Simulation summary

Mg3Pd7 in C2/m
functional: r2SCAN
nearest-neighbour bond length d(Mg–Pd): 2.65 angstrom
minimum Pd–Pd interatomic distance: 2.75 angstrom